With HSE06, we obtain for extra O atom at an interstitial site near the amorphous HfO2/amorphous In2O3 interface (in a-In2O3 5.0 Å from interface 2, nearest neighbours 2 In + 1 O when q = +2, 3 In when q = -2, E_F set at the a-In2O3 valence-band edge, reference O2 molecules) (remark: one site in one model; includes a wider rearrangement of the stack; the defect moves or rebonds away from this site; not converged with the cell's size; not checked against measurements) a formation energy (charge 0) of 0.47 eV.

Calculations on an In atom (bonded to 5 O; to 4 O without the defect; 2.12 Å from the defect) at an O vacancy (charge +2; the missing O was bonded to 1 In and 2 Ga; nearest metals Ga at 2.1 Å, In at 2.1 Å, Ga at 2.6 Å, Ga at 3.0 Å and In at 3.5 Å) in amorphous InGaZnO_x (In/Ga/Zn molar ratio 1/4/1) with HSE06 on r2SCAN geometries (remark: such values missed their lab check, which had only other elements; a learned potential made the glass) yield a quadrupole coupling C_Q of ¹¹⁵In of 115 MHz.

Calculations on a nearest-neighbor Sn_C–N_C pair in diamond (carbon) (charge 0, spin 1/2, about Cs symmetry, nucleus: Sn with 1 N at 1.85 Å and 3 C at 1.88 to 1.92 Å, part of the defect, 2.61 Å from the atom with the most spin) with DD-PBE0 on HSE06 geometries (remark: the isotropic part lacks core polarization) yield an isotropic ¹¹⁹Sn hyperfine coupling a of 73.5 MHz and an axial ¹¹⁹Sn hyperfine coupling b (A∥ = a + 2b) of 6.94 MHz.

With rev-vdW-DF2, we obtain for the H2* → 2H* step on Ru(10-15) precovered with 2,4-dimethylpentadienyl (dmpd) at 1.8 per nm² (1.69 nm² cell, dmpd: 2,4-dimethylpentadienyl) (remark: this method missed its lab check on clean surfaces' barriers; an adsorbed state may be short-lived; it may split as it lands) an activation barrier from the adsorbed reactant of 0.00 eV.

Calculations on the etch step *Al + *NH2 + HCl(g) → *Al-Cl + NH3(g) (HCl turning NH2 into NH3; once the site has reacted with 1 HCl) on AlN(10-10), with one F on each top Al and one H on each top N (0.93 nm² cell) with r2SCAN+rVV10 (remark: not checked against measurements; a higher saddle may lie on the way; includes the relief of any strain from the step before; the saddle covers only a later part of the step) yield an activation barrier (from the adsorbed state) of 2.33 eV and a transition-state energy (relative to the separated reactants) of 1.94 eV.

Calculations on a nearest-neighbor v_Si–P_Si pair in zircon (ZrSiO4) (charge state 0, total spin 1/2, point group approx. Cs) with PBEsol on HSE06 geometries yield a net spin on all the O atoms of 1.02 electrons, a net spin on all the P atoms of 0.00 electrons, a net spin on all the Si atoms of 0.00 electrons and a net spin on all the Zr atoms of -0.02 electrons.

With r2SCAN+rVV10, we obtain for Hf0.5Zr0.5O2 in the antipolar orthorhombic Pbca structure with a non-compensated O vacancy content of 3.12% (per O site) (epitaxial constraint: polar phase (001), biaxial strain -2%, orientation of lowest energy for this phase, 1 SQS, Hf16Zr16O62) (remark: not checked against measurements) a shortest edge of the pseudocubic cell of 4.940 Å, a middle edge of the pseudocubic cell of 5.142 Å and a longest edge of the pseudocubic cell of 5.239 Å.

With PBEsol, we obtain for the band of the O-H stretch of weakly hydrogen-bonded OH bonded to two Al (the lower in wavenumber of 2 such; one mode per cell) at the reacting site before the step O-SiMe3* + TiCl4 → O-TiCl3* + SiMe3Cl (earlier: SiMe3(NMe2) binds at O-H and loses NMe2 as HNMe2) on hydroxylated (0001) surface of α-Al2O3 at a bridging OH coverage of 15.3 nm⁻² (in-plane cell area of 1.4 nm²) (remark: not checked against measurements) an infrared intensity (per cell, field normal to the surface) of 50 km/mol.

Calculations on an O atom (neighbours Ga at 1.86 Å (which has 4 O), Zn at 2.08 Å (4 O), In at 2.22 Å (4 O), In at 2.31 Å (6 O); 4.06 Å from the defect) at an O vacancy holding one H (charge 0; as H on metal; the missing O was bonded to 1 In and 3 Zn; nearest metals Zn at 1.8 Å, Zn at 2.3 Å, Zn at 2.3 Å, In at 3.1 Å and Zn at 3.6 Å) in amorphous InGaZnO_x (In/Ga/Zn molar ratio 2/1/2) with r2SCAN (remark: not checked against measurements; a learned potential made the glass; this form is never the stable one in HSE06) yield an isotropic ¹⁷O hyperfine coupling of -37.7 MHz, a principal ¹⁷O hyperfine value (smallest in size) of -27.6 MHz, a principal ¹⁷O hyperfine value (middle in size) of -27.7 MHz and a principal ¹⁷O hyperfine value (largest in size) of -57.8 MHz.

With rev-vdW-DF2 with HSE06 band edges, we obtain for Cr_In in ordered In0.25Al0.75As (P-43m) (ordered alloy, chemical potentials referenced to the elemental phases) (remark: not checked against measurements) a formation energy with Fermi level in mid gap of 1.49 eV and a most stable charge with Fermi level in mid gap of 0.00 e.

With HSE06, we obtain for a nearest-neighbor W_Hf–La_Zr pair in ordered Hf0.5Zr0.5O2 (Pc) (polar orthorhombic phase, Hf and Zr in alternate (001) planes, charge 0, spin 1/2, about C1 symmetry, nucleus: O with 1 W at 2.09 Å, 2 Zr at 2.15 to 2.37 Å and 1 Hf at 2.22 Å, 2.09 Å from the atom with the most spin) an isotropic ¹⁷O hyperfine coupling a of 0.05 MHz, an axial ¹⁷O hyperfine coupling b (A∥ = a + 2b) of -4.84 MHz, a quadrupole coupling eQVzz/h of ¹⁷O of -2.21 MHz, a field-gradient asymmetry η of 0.74, a net spin on the atom (in its Voronoi cell) of 0.039 electrons and a net p spin on the atom (in its PAW sphere) of 0.012 electrons.

Calculations on an H atom (neighbours In at 1.79 Å (which has 5 O); nearest O at 2.84 and 2.88 Å) at an O vacancy holding one H (charge -1; as H on metal; the missing O was bonded to 3 In; nearest metals In at 2.1 Å, In at 2.6 Å, In at 2.6 Å, Ga at 2.6 Å and Ga at 3.1 Å) in amorphous InGaZnO_x (In/Ga/Zn molar ratio 2/1/3) with r2SCAN (remark: such values missed their lab check, which had only other elements; a learned potential made the glass; the structure isn't a minimum in HSE06; it may ionize in a larger cell; metals trap two of the electrons, and in HSE06 such forms are almost never as stable as charge +1) yield a quadrupole coupling C_Q of ²H of 0.051 MHz and a field-gradient asymmetry η of 0.02.